Computed values

Task: estimate the r2SCAN with independent particles and HSE06's gap, at 470 nm result for Sr2DyTaO6 [P21/c] (gap: HSE06, wavelength: 470, thickness: 500) (remark: 4f levels left out).
Answer: refractive index at 470 nm, if that lies below the direct gap 2.015 and birefringence at 470 nm, if that lies below the direct gap 0.011